Relaxed structures from a DFT study of the ligand transfer F* + HBr → Br* + HF, which hands Br to a top In atom (originally bonded to 6 F) on InF3(01-12)

They can include metastable forms and reference structures, such as a clean host or a free molecule. Learned potentials proposed many of the starting structures, and made any amorphous part.

A slab (BrF72HIn24), relaxed in r2SCAN+rVV10 with the first 24 atoms held:
98
Lattice="11.4597 0 0 5.7299 10.2496 0 0 0 25" pbc="T T F"
F 4.925 1.24 6.003
F 10.655 1.24 6.003
F 7.801 6.435 6
F 13.531 6.436 6
F 10.554 8.828 6.565
F 16.284 8.828 6.565
F 7.689 9.105 6.56
F 13.419 9.105 6.56
F 5.389 3.709 6.727
F 11.118 3.709 6.727
F 2.524 3.971 6.723
F 8.254 3.971 6.723
In 0.406 0.037 7.272
In 6.136 0.037 7.272
F 1.966 1.437 7.312
F 7.696 1.437 7.312
In 3.796 2.465 7.317
In 9.526 2.465 7.317
In 6.662 5.218 7.319
In 12.392 5.218 7.319
F 4.825 6.239 7.313
F 10.555 6.239 7.314
In 9 7.645 7.278
In 14.73 7.645 7.277
F 4.736 0.999 8.484
F 10.455 0.989 8.482
F 7.551 6.723 8.462
F 13.286 6.719 8.462
F 15.356 8.348 9.141
F 9.625 8.372 9.126
F 6.776 9.573 9.115
F 12.501 9.577 9.122
F 3.72 3.34 9.201
F 9.45 3.341 9.197
F 6.616 4.303 9.185
F 12.348 4.317 9.194
F 11.575 6.777 10.536
F 3.014 0.878 10.595
F 8.732 0.88 10.609
F 8.792 5.914 10.601
F 14.518 5.926 10.639
F 5.848 6.774 10.555
F 5.953 1.764 10.722
F 11.694 1.773 10.689
In 4.09 2.57 11.112
In 9.83 2.565 11.101
In 6.948 5.104 11.088
In 12.672 5.116 11.106
In 9.787 7.652 11.09
In 15.527 7.661 11.127
In 6.945 10.243 11.083
In 12.669 10.235 11.095
F 7.937 8.477 11.506
F 13.669 8.481 11.529
F 5.101 4.307 11.588
F 10.826 4.307 11.584
F 10.867 9.35 11.569
F 16.597 9.381 11.563
F 2.317 3.462 11.683
F 8.052 3.452 11.674
F 1.43 0.697 13.037
F 7.302 5.876 13
F 12.966 5.906 13.027
F 4.389 6.925 13.048
F 10.128 6.86 13.002
F 7.097 0.615 13.082
F 4.232 1.84 13.075
F 9.996 1.831 13.056
F 6.333 3.427 13.726
F 12.065 3.483 13.743
F 9.212 9.234 13.731
F 14.944 9.264 13.795
F 6.261 8.713 14.607
In 7.236 4.935 14.845
In 4.871 2.545 14.926
In 10.62 2.54 14.909
F 3.318 3.944 14.921
F 9.093 3.973 14.858
In 12.955 4.99 14.892
In 10.06 7.712 14.888
F 11.876 8.754 14.9
In 7.74 10.169 14.867
In 13.446 10.161 14.931
In 4.393 7.773 14.972
F 5.63 6.16 15.37
F 11.339 6.213 15.492
F 8.468 6.465 15.526
F 14.241 6.489 15.488
F 11.882 1.031 15.613
F 3.32 1.345 15.637
F 9.04 1.387 15.623
F 6.165 1.082 15.659
F 6.101 3.74 16.193
F 11.823 3.738 16.2
F 8.854 8.91 16.194
F 14.564 8.957 16.24
H 7.02 7.844 17.19
Br 5.752 8.286 17.685

A slab (BrF72HIn24), relaxed in r2SCAN+rVV10 with the first 24 atoms held:
98
Lattice="11.4597 0 0 5.7299 10.2496 0 0 0 25" pbc="T T F"
F 4.925 1.24 6.003
F 10.655 1.24 6.003
F 7.801 6.435 6
F 13.531 6.436 6
F 10.554 8.828 6.565
F 16.284 8.828 6.565
F 7.689 9.105 6.56
F 13.419 9.105 6.56
F 5.389 3.709 6.727
F 11.118 3.709 6.727
F 2.524 3.971 6.723
F 8.254 3.971 6.723
In 0.406 0.037 7.272
In 6.136 0.037 7.272
F 1.966 1.437 7.312
F 7.696 1.437 7.312
In 3.796 2.465 7.317
In 9.526 2.465 7.317
In 6.662 5.218 7.319
In 12.392 5.218 7.319
F 4.825 6.239 7.313
F 10.555 6.239 7.314
In 9 7.645 7.278
In 14.73 7.645 7.277
F 4.736 0.998 8.483
F 10.454 0.989 8.482
F 7.551 6.723 8.462
F 13.285 6.719 8.462
F 15.354 8.348 9.142
F 9.626 8.371 9.126
F 6.775 9.573 9.115
F 12.501 9.575 9.122
F 3.722 3.34 9.2
F 9.452 3.343 9.196
F 6.617 4.301 9.184
F 12.35 4.316 9.194
F 11.575 6.777 10.537
F 3.013 0.878 10.594
F 8.731 0.881 10.605
F 8.792 5.913 10.6
F 14.516 5.927 10.641
F 5.846 6.772 10.554
F 5.952 1.763 10.721
F 11.693 1.772 10.688
In 4.09 2.57 11.112
In 9.829 2.565 11.1
In 6.948 5.103 11.086
In 12.671 5.114 11.107
In 9.787 7.652 11.092
In 15.527 7.661 11.128
In 6.944 10.243 11.083
In 12.669 10.235 11.095
F 7.935 8.475 11.501
F 13.671 8.483 11.535
F 5.101 4.307 11.587
F 10.825 4.307 11.584
F 10.868 9.348 11.571
F 16.596 9.38 11.562
F 2.317 3.461 11.683
F 8.051 3.451 11.673
F 1.43 0.697 13.036
F 7.3 5.877 12.998
F 12.967 5.904 13.028
F 10.127 6.854 13.001
F 7.101 0.619 13.08
F 4.233 1.838 13.074
F 9.997 1.827 13.054
F 4.388 6.925 13.051
F 6.33 3.428 13.724
F 12.064 3.482 13.742
F 9.206 9.226 13.725
F 14.952 9.268 13.8
F 6.263 8.71 14.603
In 7.237 4.934 14.842
In 4.87 2.544 14.925
In 10.619 2.536 14.906
F 3.315 3.94 14.921
F 9.092 3.97 14.852
In 12.954 4.988 14.892
In 10.06 7.709 14.886
F 11.872 8.757 14.886
In 7.74 10.165 14.865
In 13.444 10.161 14.928
In 4.393 7.773 14.975
F 5.637 6.163 15.376
F 11.343 6.215 15.495
F 8.472 6.459 15.526
F 14.246 6.483 15.49
F 11.883 1.028 15.612
F 3.321 1.341 15.635
F 9.041 1.385 15.624
F 6.163 1.081 15.658
F 6.099 3.741 16.191
F 11.818 3.739 16.199
F 8.858 8.909 16.191
F 14.543 8.955 16.241
H 6.967 7.803 17.227
Br 5.702 8.299 17.672

A slab (BrF72HIn24), relaxed in r2SCAN+rVV10 with the first 24 atoms held:
98
Lattice="11.4597 0 0 5.7299 10.2496 0 0 0 25" pbc="T T F"
F 4.925 1.24 6.003
F 10.655 1.24 6.003
F 7.801 6.435 6
F 13.531 6.436 6
F 10.554 8.828 6.565
F 16.284 8.828 6.565
F 7.689 9.105 6.56
F 13.419 9.105 6.56
F 5.389 3.709 6.727
F 11.118 3.709 6.727
F 2.524 3.971 6.723
F 8.254 3.971 6.723
In 0.406 0.037 7.272
In 6.136 0.037 7.272
F 1.966 1.437 7.312
F 7.696 1.437 7.312
In 3.796 2.465 7.317
In 9.526 2.465 7.317
In 6.662 5.218 7.319
In 12.392 5.218 7.319
F 4.825 6.239 7.313
F 10.555 6.239 7.314
In 9 7.645 7.278
In 14.73 7.645 7.277
F 4.728 0.992 8.482
F 10.462 1.003 8.485
F 7.561 6.718 8.464
F 13.287 6.721 8.461
F 9.634 8.369 9.124
F 15.362 8.373 9.122
F 6.761 9.602 9.139
F 12.493 9.574 9.121
F 3.713 3.326 9.205
F 9.435 3.336 9.199
F 6.617 4.3 9.185
F 12.353 4.3 9.185
F 5.833 6.747 10.51
F 11.567 6.749 10.51
F 3.008 0.854 10.623
F 8.734 0.854 10.616
F 8.783 5.895 10.622
F 14.515 5.895 10.606
F 5.951 1.746 10.715
F 11.679 1.741 10.746
In 4.086 2.549 11.112
In 9.813 2.553 11.098
In 6.934 5.095 11.098
In 12.669 5.096 11.098
In 9.79 7.636 11.082
In 15.517 7.637 11.079
In 6.944 10.219 11.14
In 12.664 10.219 11.1
F 7.926 8.432 11.477
F 13.651 8.44 11.464
F 5.092 4.287 11.584
F 10.815 4.296 11.561
F 10.869 9.329 11.594
F 16.596 9.328 11.596
F 2.314 3.446 11.688
F 8.039 3.441 11.681
F 7.239 5.89 13.013
F 12.999 5.903 13.007
F 4.408 6.831 12.979
F 10.186 6.854 12.985
F 1.436 0.618 13.109
F 7.107 0.625 13.078
F 4.261 1.825 13.073
F 9.95 1.832 13.067
F 12.026 3.517 13.712
F 9.12 9.174 13.739
F 14.837 9.172 13.703
F 6.318 3.472 13.751
F 6.187 8.716 14.647
In 4.359 7.72 14.849
In 4.869 2.536 14.927
In 10.592 2.584 14.892
F 3.335 3.97 14.896
F 9.045 3.986 14.904
In 7.198 4.989 14.885
In 12.96 4.983 14.871
In 10.11 7.72 14.866
F 11.958 8.733 14.893
In 13.479 10.168 14.922
In 7.719 10.106 14.994
F 5.618 6.233 15.507
F 11.353 6.201 15.48
F 8.47 6.516 15.454
F 14.209 6.516 15.476
F 6.181 1.076 15.649
F 11.849 1.077 15.561
F 3.293 1.366 15.632
F 9.042 1.39 15.639
F 11.83 3.743 16.185
F 6.064 3.757 16.206
F 9.071 8.95 16.22
F 14.776 9.003 16.198
H 16.618 9.759 17.525
Br 6.451 9.231 17.822

A slab (BrF72HIn24), relaxed in r2SCAN+rVV10 with the first 24 atoms held:
98
Lattice="11.4597 0 0 5.7299 10.2496 0 0 0 25" pbc="T T F"
F 4.925 1.24 6.003
F 10.655 1.24 6.003
F 7.801 6.435 6
F 13.531 6.436 6
F 10.554 8.828 6.565
F 16.284 8.828 6.565
F 7.689 9.105 6.56
F 13.419 9.105 6.56
F 5.389 3.709 6.727
F 11.118 3.709 6.727
F 2.524 3.971 6.723
F 8.254 3.971 6.723
In 0.406 0.037 7.272
In 6.136 0.037 7.272
F 1.966 1.437 7.312
F 7.696 1.437 7.312
In 3.796 2.465 7.317
In 9.526 2.465 7.317
In 6.662 5.218 7.319
In 12.392 5.218 7.319
F 4.825 6.239 7.313
F 10.555 6.239 7.314
In 9 7.645 7.278
In 14.73 7.645 7.277
F 4.73 0.997 8.48
F 10.448 0.984 8.477
F 7.573 6.704 8.469
F 13.29 6.715 8.465
F 9.623 8.36 9.134
F 15.358 8.378 9.121
F 6.767 9.574 9.124
F 12.496 9.577 9.119
F 3.696 3.341 9.199
F 9.482 3.344 9.204
F 6.623 4.297 9.181
F 12.339 4.301 9.19
F 11.556 6.734 10.521
F 5.84 6.769 10.503
F 3.001 0.88 10.572
F 8.741 0.875 10.628
F 8.802 5.898 10.644
F 14.53 5.909 10.611
F 5.952 1.767 10.693
F 11.687 1.751 10.693
In 4.082 2.563 11.102
In 9.835 2.567 11.115
In 6.935 5.105 11.087
In 12.689 5.101 11.09
In 9.795 7.646 11.103
In 15.524 7.659 11.084
In 6.952 10.235 11.103
In 12.664 10.24 11.092
F 7.96 8.485 11.543
F 13.653 8.459 11.463
F 5.081 4.308 11.555
F 16.614 9.349 11.584
F 10.863 9.352 11.579
F 2.304 3.443 11.724
F 8.055 3.456 11.655
F 10.903 4.24 11.703
F 4.273 1.774 13.025
F 13.007 5.91 12.993
F 7.198 5.952 12.976
F 4.426 6.917 12.999
F 10.168 6.905 13.021
F 7.074 0.628 13.069
F 1.453 0.674 13.061
F 10.026 1.818 13.067
F 6.346 3.481 13.673
F 14.87 9.274 13.689
F 9.185 9.219 13.92
F 12.063 3.507 14.19
F 3.577 4.19 14.575
F 8.989 4.036 14.652
In 4.888 2.577 14.844
In 7.159 5.022 14.834
F 6.272 8.79 14.765
In 13.179 5.101 14.884
In 4.429 7.86 14.856
F 12.023 8.588 14.854
In 13.403 10.13 14.915
In 1.992 0.04 14.962
In 10.403 2.545 14.968
In 10.138 7.65 14.956
F 3.147 1.684 15.537
F 11.365 6.05 15.454
F 5.633 6.303 15.494
F 8.46 6.492 15.461
F 14.282 6.702 15.489
F 5.996 0.966 15.564
F 11.759 1.077 15.604
F 8.748 1.495 15.613
F 6.083 3.753 16.145
F 14.792 9.12 16.176
F 10.846 3.415 16.819
F 12.975 4.221 16.774
H 11.913 3.815 16.869
Br 9.082 9.085 16.952

A slab (BrF72HIn24), relaxed in r2SCAN+rVV10 with the first 24 atoms held:
98
Lattice="11.4597 0 0 5.7299 10.2496 0 0 0 25" pbc="T T F"
F 4.925 1.24 6.003
F 10.655 1.24 6.003
F 7.801 6.435 6
F 13.531 6.436 6
F 10.554 8.828 6.565
F 16.284 8.828 6.565
F 7.689 9.105 6.56
F 13.419 9.105 6.56
F 5.389 3.709 6.727
F 11.118 3.709 6.727
F 2.524 3.971 6.723
F 8.254 3.971 6.723
In 0.406 0.037 7.272
In 6.136 0.037 7.272
F 1.966 1.437 7.312
F 7.696 1.437 7.312
In 3.796 2.465 7.317
In 9.526 2.465 7.317
In 6.662 5.218 7.319
In 12.392 5.218 7.319
F 4.825 6.239 7.313
F 10.555 6.239 7.314
In 9 7.645 7.278
In 14.73 7.645 7.277
F 4.733 0.999 8.485
F 10.458 0.995 8.48
F 7.553 6.723 8.46
F 13.283 6.727 8.459
F 9.627 8.366 9.131
F 15.345 8.382 9.128
F 6.75 9.584 9.137
F 12.493 9.573 9.13
F 9.455 3.35 9.193
F 3.715 3.353 9.187
F 6.625 4.299 9.182
F 12.342 4.323 9.195
F 5.853 6.778 10.52
F 2.995 0.875 10.597
F 8.727 0.886 10.574
F 8.789 5.926 10.614
F 14.5 5.94 10.623
F 11.593 6.796 10.551
F 5.96 1.765 10.708
F 11.694 1.765 10.696
In 4.091 2.565 11.084
In 9.827 2.561 11.094
In 6.945 5.104 11.086
In 12.664 5.11 11.112
In 9.797 7.659 11.102
In 15.533 7.659 11.084
In 6.934 10.24 11.121
In 12.674 10.239 11.104
F 5.085 4.316 11.548
F 7.951 8.488 11.53
F 10.817 4.306 11.584
F 13.733 8.535 11.611
F 10.87 9.364 11.592
F 16.588 9.361 11.617
F 2.321 3.461 11.665
F 8.058 3.457 11.676
F 4.233 1.831 13.032
F 10.026 1.791 13.028
F 7.24 5.872 13
F 12.964 5.905 13.021
F 4.413 6.895 12.997
F 10.135 6.87 13.007
F 1.38 0.649 13.097
F 7.184 0.678 13.063
F 6.309 3.435 13.681
F 12.089 3.469 13.736
F 9.158 9.222 13.86
F 14.905 9.206 14.217
F 11.937 8.68 14.616
F 6.33 8.605 14.69
F 9.176 3.995 14.756
F 3.412 4.155 14.813
In 7.295 4.874 14.828
In 10.626 2.509 14.884
In 4.801 2.613 14.873
In 12.956 4.998 14.89
In 4.511 7.588 14.938
In 10.121 7.689 14.914
In 7.681 10.179 14.966
In 13.284 10.238 14.976
F 8.49 6.445 15.427
F 3.075 1.619 15.506
F 5.68 6.017 15.486
F 11.369 6.18 15.545
F 14.179 6.593 15.475
F 5.851 0.984 15.583
F 8.929 1.463 15.561
F 11.731 0.941 15.655
F 6.194 3.609 16.149
F 11.864 3.688 16.178
F 15.749 8.451 16.835
F 13.677 9.393 16.848
H 14.717 8.923 16.913
Br 9.068 9.043 16.944

A slab (BrF71In24), relaxed in r2SCAN+rVV10 with the first 24 atoms held:
96
Lattice="11.4597 0 0 5.7299 10.2496 0 0 0 25" pbc="T T F"
F 4.925 1.24 6.003
F 10.655 1.24 6.003
F 7.801 6.435 6
F 13.531 6.436 6
F 10.554 8.828 6.565
F 16.284 8.828 6.565
F 7.689 9.105 6.56
F 13.419 9.105 6.56
F 5.389 3.709 6.727
F 11.118 3.709 6.727
F 2.524 3.971 6.723
F 8.254 3.971 6.723
In 0.406 0.037 7.272
In 6.136 0.037 7.272
F 1.966 1.437 7.312
F 7.696 1.437 7.312
In 3.796 2.465 7.317
In 9.526 2.465 7.317
In 6.662 5.218 7.319
In 12.392 5.218 7.319
F 4.825 6.239 7.313
F 10.555 6.239 7.314
In 9 7.645 7.278
In 14.73 7.645 7.277
F 4.723 0.991 8.481
F 10.464 0.999 8.484
F 7.561 6.716 8.464
F 13.285 6.722 8.461
F 9.625 8.369 9.13
F 15.355 8.373 9.126
F 6.769 9.589 9.133
F 12.492 9.578 9.123
F 3.718 3.344 9.195
F 9.448 3.334 9.202
F 6.614 4.304 9.185
F 12.35 4.304 9.187
F 5.838 6.773 10.519
F 11.574 6.761 10.522
F 2.999 0.874 10.608
F 8.741 0.865 10.618
F 8.785 5.921 10.629
F 14.518 5.909 10.612
F 5.962 1.763 10.689
F 11.682 1.755 10.739
In 4.096 2.562 11.094
In 9.818 2.563 11.113
In 6.935 5.11 11.089
In 12.674 5.1 11.098
In 9.802 7.652 11.094
In 15.514 7.651 11.091
In 6.943 10.23 11.12
In 12.666 10.236 11.099
F 7.962 8.482 11.543
F 13.651 8.459 11.483
F 5.091 4.302 11.58
F 10.822 4.306 11.579
F 16.602 9.342 11.583
F 10.861 9.361 11.594
F 2.32 3.447 11.68
F 8.042 3.459 11.667
F 4.283 1.8 13.032
F 7.223 5.904 12.997
F 12.992 5.893 13.01
F 4.406 6.868 12.998
F 10.182 6.915 13.013
F 1.379 0.608 13.113
F 7.118 0.65 13.068
F 9.955 1.856 13.084
F 6.356 3.46 13.718
F 12.047 3.466 13.733
F 14.89 9.223 13.714
F 9.145 9.22 13.906
F 3.413 4.047 14.755
F 12.011 8.688 14.811
In 4.881 2.551 14.874
In 10.581 2.588 14.931
F 9.059 4.013 14.913
In 12.989 4.95 14.864
In 7.193 4.991 14.864
In 4.325 7.73 14.886
In 10.154 7.704 14.932
F 6.15 8.754 14.886
In 13.473 10.177 14.913
In 7.669 10.196 15.003
F 8.454 6.527 15.395
F 11.369 6.146 15.477
F 5.602 6.222 15.484
F 14.202 6.494 15.505
F 6.111 1.032 15.607
F 8.987 1.431 15.631
F 3.2 1.536 15.55
F 11.795 1.075 15.676
F 6.075 3.743 16.174
F 11.872 3.727 16.199
F 14.682 8.984 16.195
Br 9.067 9.025 16.98
